Simulation summary

Compound & Space group & System & Functional & Isotropic ¹¹B hyperfine coupling a [MHz] & Axial ¹¹B hyperfine coupling b (A∥ = a + 2b) [MHz] & Quadrupole coupling eQVzz/h of ¹¹B [MHz] & Net spin on the atom (in its Voronoi cell) [electrons] \\
\hline
boron nitride & F$\bar{4}$3m & Mg$_{B}$–Mg$_{B}$ pair, charge -1, spin 1/2, about C2v symmetry, nucleus: B with 4 N at 1.53 to 1.58 Å, 4.05 Å from the atom with the most spin, mean of 2 alike & PBEsol on HSE06 geometries & -2.55 & 1.09 & -0.36 & 0.004 \\